Calculated properties

1. In$_{2}$F$_{3}$ (indium fluoride) (space group C2/m), (110) slab, terminated by F over In: DFT (r2SCAN) E$_{surf}$ 0.23 J/m^2
2. Sr$_{3}$Al$_{2}$Si$_{2}$ (strontium aluminum silicide) (space group Immm), (011) slab, terminated by half a plane of Sr over Sr and Si: DFT (r2SCAN) E$_{surf}$ 0.90 J/m^2
3. SrIrTeO$_{6}$ (0001) surface (space group P312), terminated by half a plane of IrTe over 3 O: DFT (r2SCAN) E$_{surf}$ 1.18 J/m^2
4. LaSc(PO4)2 (space group P-3m1), (10-12) surface, ending in O over PO3: DFT (r2SCAN) E$_{surf}$ 0.66 J/m^2